Calculated properties

HfZrO4 in Pc, vacancy of O next to a vacancy of Zr, polar orthorhombic phase, Hf and Zr in alternate (001) planes, charge -1, spin 1/2, on the O site with 1 Hf and 2 Zr at a mean 2.11 Å, about C1 symmetry, nucleus: Zr with 8 O at 2.04 to 2.73 Å, 2.73 Å from the atom with the most spin by r2SCAN on HSE06 geometries (remark: this charge is never the stable one; the isotropic part lacks core polarization; in a test radical the isotropic part was over 25% off the all-electron value) => ⁹¹Zr anisotropic hyperfine coupling constant b (A∥ = a + 2b) 0.23 MHz
amorphous Al2O3 with 7.2 OH per square nanometre, following O-H* + MoOCl4 → O-MoOCl3* + HCl, reaction MoOCl3* + H2 → MoHCl3(OH)*, A = 1.11 nm², P = 10 Pa by transition-state theory on optB88-vdW//r2SCAN+rVV10 (remark: not checked against measurements; one patch of a glass that a learned potential made; the slab has a lower form; with estimated vibrations) => log k (base 10, k in s⁻¹) for the surface reaction from the adsorbed state at 250 °C -7.4
gaseous RuCl(OH), name: chloro(hydroxo)ruthenium by ωB97X-D3(BJ) => zero-point energy 0.352 eV
the reaction SiCH3* → CH3* + Si* on Co/Si-terminated CoSi(100) by RPBE//rev-vdW-DF2 => activation barrier relative to the adsorbed reactant 1.01 eV